Calculated properties

r2SCAN+D3(BJ)-ATM run on Ca3PdZn8(100) slab [#12], 4.4 Å film finished: WF = 3.35 eV
r2SCAN run on Mo3Se3I [#148] finished: lattice constant a = 10.21 Å, cell length c = 10.83 Å
PBEsol+U run on MgZn2S3(100) slab [#36], 5.8 Å film (remark: doubtful: it includes the strain energy of another functional's geometry) finished: surface energy per unit area = 0.50 J m⁻²
HSE06 run on Cr2GaC MAX phase [P63/mmc], Zr substituting for Ga, 1 in 8 finished: electronic DOS in a window of about ±0.4 eV centered on the Fermi energy = 0.393 states/eV per atom
HSE06 run on Co5Ga6(001) slab [#71], 6.0 Å film (remark: doubtful: it includes the strain energy of another functional's geometry) finished: surface energy per unit area = 1.70 J m⁻²
PBEsol run on TiPd2Au4(100) slab [#12], 9.0 Å film finished: WF = 5.01 eV
PET-OMat-S (machine-learned potential) run on AgCuIn2S4 [I-42m] finished: lowest optical-branch frequency at the BZ center (negative for an imaginary mode) = 38.42 1/cm
r2SCAN run on TaNb2Mo3(010) slab [#38], 4.8 Å film finished: electronic DOS in a window of about ±0.2 eV centered on the Fermi energy = 0.834 states/eV per atom
r2SCAN+D3(BJ) run on K2MgGeS4(100) slab [#5], 3.5 Å film finished: IP = 5.81 eV
HSE06 run on CoPt2Ni4(110) slab [#12], 10.0 Å film (remark: doubtful: it includes the strain energy of another functional's geometry) finished: surface energy per unit area = 2.04 J m⁻²
LDA run on B19 WIr [#51] finished: calculated electronic band gap = 0.00 eV
PBEsol run on TiV5Mn4 [#123] finished: bulk modulus B0 = 230 GPa
r2SCAN run on ScNb2Rh9 [P4/mmm], Pt substituting for Rh (site 4 of 4), 5.56% Pt finished: lattice constant a = 3.877 Å, cell length c = 11.67 Å, mean distance between the dopant and its 12 nearest neighbours = 2.758 Å, change in average atomic volume = 0.346 %
r2SCAN+SOC run on Au2CuAg5 [#139] finished: calculated electronic band gap = 0.00 eV
r2SCAN run on Mg2LaY2(001) slab [#63], 5.5 Å film finished: WF = 3.37 eV
HSE12s run on MnFe3Ni(11-20) slab [#160], 4.8 Å film (remark: doubtful: it includes the strain energy of another functional's geometry) finished: surface energy per unit area = 0.30 J m⁻²
SOGGA run on Ce2SeF4 [#166] (remark: doubtful: it includes the strain energy of another functional's geometry) finished: formation enthalpy = -3.39 eV/atom
PBEsol run on RbCrSnSe4 [#6], neutral vacancy on the Se sublattice (site 2 of 4), 28-atom cell, from the pure elements (remark: doubtful: the cells may differ in a second way, such as a distortion that only some of them made, so their differences needn't come from the stated change) finished: ΔEf = 1.42 eV
PBEsol run on D019 WIr3(0001) slab, 8.8 Å film finished: electronic DOS in a window of about ±0.2 eV centered on the Fermi energy = 0.732 states/eV per atom
AM05 run on Mo2Ir3Rh3 [#187], Pt-on-Ir substitution, 1 in 9 (remark: doubtful: it includes the strain energy of another functional's geometry) finished: substitutional energy = 0.19 eV
HLE16 run on ordered Cd0.8Hg0.2S0.6Se0.4(010) slab [#160], 4.2 Å film finished: calculated electronic band gap = 2.76 eV
r2SCAN run on YPd6Zn5, (010) surface slab, about 12 Å thick ({110} on the underlying tetragonal axes) finished: WF = 4.39 eV
PET-OMat-S (machine-learned potential) run on Ta2MoAlN2 [#129], neutral vacancy on the N sublattice (next to 1 Al and 5 Ta), 48-atom cell, from the pure elements finished: ΔEf = 1.93 eV
r2SCAN run on Zr2CoNi9 [P4/mmm], neutral Zr vacancy, 48-atom cell finished: electronic DOS in a window of about ±0.4 eV centered on the Fermi energy = 0.718 states/eV per atom, DOS spin polarization near EF = -62.87 %, largest on-site spin moment = 2.248 μB